Computed values

monoclinic HfO2 [P21/c], Ti on Hf's site next to interstitial N, charge +1, atom: Ti with 1 N at 2.01 Å and 7 O at 2.04 to 2.17 Å, part of the defect by r2SCAN → ground-state Bader charge of Ti 2.22 e
amorphous Al2O3 between TiN(001) electrodes, Ti atom (bonded to 1 H at 1.92 Å and 5 N at 2.04 to 2.16 Å; bonded to the added H; 1.9 Å into the electrode from the electrode's outer plane) at interstitial H (3.6 Å into the electrode from the electrode's outer plane) in a stack by r2SCAN (remark: one small model of the interface; the stack has a lower, rebuilt form) → Bader charge on Ti in the ground state 1.75 e
hydroxylated anatase TiO2(001) at a terminal OH coverage of 4.7 nm⁻², surface Ti atom (bonded to 4 O, and to 2 O of the adsorbate; 1.4 Å below the adsorbate-free surface's top heavy atom) beside the adsorbed product of the step OH* + H2O2 → OOH* + H2O, θ = 0.78 nm⁻² by r²SCAN on r²SCAN+rVV10 geometries (remark: the real surface's full reconstruction is left out; the product may have lower forms) → Bader charge on Ti in the ground state 2.25 e, Bader charge on Ti in the core-hole state, including the charge of the hole 2.04 e
zircon-type hafnium orthosilicate, lanthanum–titanium complex (La_Hf–Ti_Hf), charge -1, atom: Ti with 8 O at 1.96 to 2.69 Å, part of the defect by r2SCAN → ground-state Bader charge of Ti 2.39 e
clean C54-TiSi2(001) slab, surface Ti atom (bonded to 8 Si, and to I and Ti of the adsorbate; level with the adsorbate-free surface's top heavy atom; one of 2 alike) beside intact adsorbed TiI4, θ = 0.64 nm⁻² by r²SCAN on r²SCAN+rVV10 geometries (remark: the thin slab distorts; the surface is metastable, as it has a lower form; partly dissociated, with a bond stretched by over 18%) → Bader charge on Ti in the ground state 1.28 e, Bader charge on Ti in the core-hole state, including the charge of the hole 0.87 e
pristine TiN(100), surface Ti atom (bonded to 5 N, and to Cl and Ti of the adsorbate; level with the adsorbate-free surface's top heavy atom) beside the adsorbed product of the step TiCl4 → TiCl3* + Cl*, θ = 0.86 nm⁻² by r²SCAN on r²SCAN+rVV10 geometries (remark: not fully relaxed in its magnetic state; the product may have lower forms) → Bader charge on Ti in the ground state 1.75 e, Bader charge on Ti in the core-hole state, including the charge of the hole 1.39 e, ground-state local spin moment of Ti 0.00 μB, local spin moment of Ti in the presence of the core hole 0.25 μB
TiN(001)/a-Ta2O5/TiN(001) MIM structure with 5.2 added oxygen atoms per nm², Ti atom (bonded to 4 O at 1.82 to 2.06 Å and 1 N at 1.95 Å; bonded to the added O; 1.9 Å into the amorphous Ta2O5 from the electrode's outer plane) at interstitial O (1.8 Å into the amorphous Ta2O5 from the electrode's outer plane) in a stack by r2SCAN (remark: one small model of the interface; includes a wider rearrangement of the stack; atoms move off their sites) → Bader charge on Ti in the ground state 2.25 e, electron accumulation on the atom upon its core ionization, counted over bands within approx. 1 eV of the Fermi level 0.93
hydroxylated α-Al2O3(0001) surface with 15.3 bridging OH groups per nm², Ti atom (bonded to 4 O, and to O of the surface) of intact adsorbed Ti(OEt)4, θ = 0.73 nm⁻² by r²SCAN on r²SCAN+rVV10 geometries (remark: less sure, as electrons probably drifted into a level that the hole pulls down) → Bader charge on Ti in the core-hole state, including the charge of the hole 2.03 e, Bader electrons gained by the adsorbate upon core-hole creation (overestimates the charge transfer) 0.29